| compound | symmetry | case | functional | remark | surface energy [J/m²] | experiment |
|---|---|---|---|---|---|---|
| trigonal SnHgN<sub>2</sub> | P3m1, no. 156 | (11-20) face, film thickness 3.5 Å | PET-OMat-S (machine-learned potential) | - | 0.45 | - |
| LiMnAs | P4/nmm | (100) surface, 3.8 Å film | r2SCAN meta-GGA | not the ground state; doubtful: it includes the strain energy of another functional's geometry | 0.51 | - |
| In2CS | R3m | (11-20) surface, 7.7 Å film | PET-OMat-S (machine-learned potential) | - | 0.71 | - |
| fcc Pd | - | (111) face, film thickness 6.8 Å | EAM (force field) | - | 1.22 | Pd (fcc, Fm-3m): mean surface energy = 2.1 J/m² |
| TaW | Cmmm | (010) surface, 6.9 Å film | vdW-DF-cx | doubtful: it includes the strain energy of another functional's geometry | 3.44 | - |
| rhombohedral Ga<sub>2</sub>Li<sub>3</sub> | R-3m, no. 166 | (0001) face, film thickness 13.8 Å | GGA-PBEsol | - | 1.89 | - |
| CoPtO<sub>2</sub> delafossite | - | (11-20) face, film thickness 4.2 Å | PET-MAD-S 1.6 (machine-learned potential) | - | 2.19 | - |
| δ′-Ti<sub>2</sub>N | I4<sub>1</sub>/amd, no. 141 | (001) face, film thickness 6.7 Å | GGA-PBE | - | 1.87 | - |
| FeCoNi | I4mm | (100) surface, 6.1 Å film | DFT-LDA | doubtful: it includes the strain energy of another functional's geometry | 3.39 | - |
| CoPd | R-3m | (10-10) surface, 6.1 Å film | GGA-PBEsol | - | 2.00 | - |
| rhombohedral GaLiS<sub>2</sub> | R3m, no. 160 | (11-20) face, film thickness 7.2 Å | GGA-PBE | - | 0.03 | - |
| cubic SnCs<sub>2</sub>I<sub>6</sub> | Fm-3m, no. 225 | (111) face, film thickness 13.3 Å | r2SCAN meta-GGA | - | 0.07 | - |
| monoclinic ordered GeS<sub>0.5</sub>Te<sub>0.5</sub> | Cm, no. 8 | (010) face, film thickness 11.9 Å | optB86b-vdW | doubtful: it includes the strain energy of another functional's geometry | 0.40 | - |
| monoclinic VTaO<sub>5</sub> | P2<sub>1</sub>/m, no. 11 | (010) face, film thickness 5.6 Å | PET-OMat-S+D3(BJ) (machine-learned potential) | - | 0.72 | - |
| orthorhombic MoW<sub>5</sub> | Cmmm, no. 65 | (010) face, film thickness 6.7 Å | optB88-vdW | doubtful: it includes the strain energy of another functional's geometry | 3.45 | - |
| hexagonal ZrN | P6<sub>3</sub>/mmc, no. 194 | (10-10) face, film thickness 11.0 Å | CHGNet 0.3.0 (machine-learned potential) | - | 0.95 | - |
| tetragonal ZnYAsO | P4/nmm, no. 129 | (100) face, film thickness 4.0 Å | DFT-LDA | doubtful: it includes the strain energy of another functional's geometry | 1.05 | - |
| alpha-CdSO4 | Pmn21 | (100) surface, 16.3 Å film | r²SCAN+D3(BJ) | - | 0.62 | - |
| trigonal Ir<sub>2</sub>Ru | P-3m1, no. 164 | (0001) face, film thickness 6.7 Å | PW91 | doubtful: it includes the strain energy of another functional's geometry | 1.99 | - |
| trigonal Cd<sub>3</sub>S<sub>2</sub>Se | P3m1, no. 156 | (11-20) face, film thickness 8.5 Å | DFT-LDA | doubtful: it includes the strain energy of another functional's geometry | 0.45 | - |
| rhombohedral HfSiC<sub>2</sub> | R3m, no. 160 | (11-20) face, film thickness 8.2 Å | GGA-PBEsol | - | 1.66 | - |
| CdZnS2 | P3m1 | (11-20) surface, 7.9 Å film | WC | doubtful: it includes the strain energy of another functional's geometry | 0.35 | - |
| tetragonal ordered Sn<sub>0.5</sub>Si<sub>0.5</sub>O<sub>2</sub> | P-42<sub>1</sub>m, no. 113 | (100) face, film thickness 4.5 Å | PBEsol+D3(BJ) | doubtful: it includes the strain energy of another functional's geometry | 1.01 | - |
| tetragonal Au<sub>4</sub>V | I4/m, no. 87 | (110) face, film thickness 4.6 Å | SevenNet-l3i5 (machine-learned potential) | - | 0.83 | - |